DFT results

ωB97M-V/SMD//B3LYP-D4 with no outer waters predicts that [Cu(HO₂)(H₂O₂)(O₂)(H₂O)] in aqueous solution (square planar, triplet, ligand bound by 2 O and 1 OH, protonated at O ×2 and coordinated O; ligand, in any protonation state: peroxide) (remark: a ligand is largely a radical, so the oxidation state is only formal) has a Wiberg bond index between Cu and the ligand O atom of 0.31, a Wiberg bond order from Cu to the ligand's OH of 0.13 and a Wiberg bond index (WBI) of the Cu–water bond of 0.16.